Computed values

## Ge9Te4S16 (space group I-4)
r2SCAN results
formation energy: -0.28 eV/atom

## Mo2ReSi6 (space group I4/mmm)
r2SCAN results
formation energy: -0.39 eV/atom

## Al5Ru4Ti (space group Cmmm)
r2SCAN results
formation energy: -0.82 eV/atom

## Ga2O3 (space group Ia-3)
r²SCAN+U results
formation energy: -2.14 eV/atom
experimental value: Ga2O3 (C2/m): formation enthalpy -1080 kJ/mol, or -2.24 eV/atom (298 K)

## dimanganese antimonide (space group F-43m)
r2SCAN results
formation energy: -0.14 eV/atom
experimental value: Mn2Sb (P4/nmm): formation enthalpy -7.8 kcal/mol, or -0.113 eV/atom (298 K)

## NaSr15Ir8Ta8O48 (space group I-4)
r2SCAN results
formation energy: -2.64 eV/atom

## ZrLi2I6 (space group P4_2/mnm)
HSEsol results
formation energy: -1.16 eV/atom

## Sc9Zr10N20 (space group R-3m)
r2SCAN results
formation energy: -2.01 eV/atom

## OsSc2Ra (space group P4/nmm)
r2SCAN results
formation energy: -0.28 eV/atom

## BeIr5Mg2B2 (space group P4/mbm)
r2SCAN results
formation energy: -0.56 eV/atom

## Sn2Na2O3 (space group I2_13)
r²SCAN+rVV10 results
formation energy: -1.56 eV/atom

## zinc metagermanate (space group P3_112)
r2SCAN results
formation energy: -1.75 eV/atom

## Ba13Ta16O48 (space group Fm-3m)
r2SCAN results
formation energy: -3.20 eV/atom

## Ti3Os4Ge (space group Im-3m)
r2SCAN results
formation energy: -0.61 eV/atom

## GaAsSe (space group R-3m)
r2SCAN results
formation energy: -0.45 eV/atom

## WPd2 (space group Immm)
r2SCAN results
formation energy: -0.04 eV/atom

## Ca7Al4Ge6 (space group Cmmm)
r2SCAN results
formation energy: -0.61 eV/atom

## Mg2Ag2O3 (space group R-3m)
r2SCAN results
formation energy: -1.70 eV/atom

## CuPbO2 (space group Imma)
r²SCAN+U results
formation energy: -1.03 eV/atom

## BeZnHgTe3 (space group Pmn2_1)
r²SCAN+rVV10 results
formation energy: -0.36 eV/atom

## aluminum phosphate (space group I4_1/a)
r2SCAN results
formation energy: -2.67 eV/atom
experimental value: AlPO4 (hexagonal, P3121): formation enthalpy -1733 kJ/mol (298 K)

## Pt13Te15 (space group R3m)
r²SCAN+D4 results
formation energy: -0.35 eV/atom

## NiMnIn2O6 (space group P21/c)
r²SCAN+U results
formation energy: -1.75 eV/atom

## barium tantalum oxynitride (space group Cmcm)
r²SCAN+rVV10 results
formation energy: -2.62 eV/atom

## Cu5Sc3In2O10 (space group C2/m)
r2SCAN results
formation energy: -2.07 eV/atom

## CoSr2N2 (space group I4/mmm)
r2SCAN results
formation energy: -0.69 eV/atom

## Mo8SnZn23N32 (space group Cm)
r²SCANh results
formation energy: -0.32 eV/atom

## IrSnZnMgSbO8 (space group P2_1)
r2SCAN results
formation energy: -1.67 eV/atom

## Ta2YLa2LiO8F4 (space group C2/c)
r2SCAN results
formation energy: -3.70 eV/atom

## NbTaTi2C4 (space group P6_3mc)
r2SCAN results
formation energy: -0.78 eV/atom

## NaLiZnSiTe4 (space group I-4)
HSE06 results
formation energy: -0.64 eV/atom

## In2SeS2 (space group R3m)
r²SCAN+rVV10 results
formation energy: -0.72 eV/atom